Calculated properties

## Sc2NiCu3 (R-3m)
DFT-r2SCAN results
optical absorption per unit volume of a small spherical particle in water between 400 and 700 nm: 19 μm²/μm³
optical absorption per unit volume of a small spherical particle in water between 700 and 1350 nm: 5.3 μm²/μm³